Computed values

Crystal	Case	Method	Remark	Stable charge state for E_F from E_V to E_C in GaAs [e]
an As dangling bond (backed by three Ga) near the interface of HfO2 on GaAs(110)	0.9 Å into the GaAs from interface 1, the upper (110) face of GaAs against HfO2	TASK	one site in one model; shallow levels aren't counted	-1
Ga dangling bond (backed by two As and one O) with added H near the interface of Al2O3 on Ga-terminated GaAs(001)	depth 0.5 Å in GaAs from interface 2, between its lower cation-terminated (001) face and Al₂O₃	r2SCAN	one site in one model; shallow levels aren't counted; a lower structure may be missing	0.00